r²SCAN run on Cu₄Sc₃Ti in P4/mmm finished: mean atomic volume = 16 A^3/atom
r²SCAN run on Au₃Cu₄Zn in Immm finished: mean atomic volume = 14 A^3/atom
r²SCAN run on ZrTi3Co4 in P4/mmm finished: mean atomic volume = 14 A^3/atom
r2SCAN+U run on FeInO₅Sr₂ in Cmc2₁ finished: mean atomic volume = 14 A^3/atom